First-principles data

| Crystal | Symmetry | Theory | Result |
|---|---|---|---|
| Sn3P2Se6 | P-3, no. 147 | r2SCAN+rVV10 | reflectance at 450 nm 40 %; reflectance at 550 nm 40 %; reflectance at 633 nm 38 %; reflectance at 650 nm 38 % |
| Rb2Bi(ClO4)5 | P-1, no. 2 | r2SCAN shifted to the HSE06 gap | zero-frequency electronic refractive index 1.63; electronic contribution to the dielectric constant 2.66; refractive index at 589 nm 1.65; birefringence in the long-wavelength limit 0.029; 589 nm birefringence 0.031; Abbe number (νd) 54 |
| PbC2O4 (lead oxalate) | P-1, no. 2 | r2SCAN+rVV10 | m*_DOS (electrons) 3.2 mₑ; effective density of states for electrons at T = 300 K 1.4e+20 per cm³; CB1–CB2 separation 0.11 eV; mh* 1.7 mₑ; hole density-of-states effective mass 3.6 mₑ; hole effective density of states (Nv) at 300 K 1.7e+20 per cm³ |
| C12H18N4O | P-1, no. 2 | r2SCAN+rVV10 shifted to the HSE06 gap | direct optical absorption onset E_onset at 1 μm⁻¹ 5.83 eV; calculated E_onset − Eg 0.06 eV; direct optical absorption onset E_onset at 10 μm⁻¹ 5.84 eV; α_dir(589 nm) 0.00 per μm; photovoltaic efficiency limit of a 0.5 μm film from direct optical transitions 0.0 % |
| Mg2InBi | P21/m, no. 11 | r2SCAN+rVV10 | lightness (L*) 84; color coordinate a* 0.00; b* coordinate in CIELAB colour space -3; C* (CIELAB color) 3 |
| SrZnPoO | P63mc, no. 186 | r2SCAN shifted to the HSE06 gap + spin-orbit coupling | refractive index perpendicular to the c axis at 589 nm 2.82; refractive index for 589 nm light polarised parallel to the c-axis 2.54 |
| KPaO2Se | P4mm, no. 99 | r2SCAN shifted to the HSE06 gap | refractive index perpendicular to the c axis at 589 nm 2.11; refractive index for 589 nm light polarised parallel to the c-axis 2.57 |
| Fr3Fe2Cl8 | C2/m, no. 12 | r2SCAN+U+rVV10 | average volume per atom 33.2 Å^3/atom |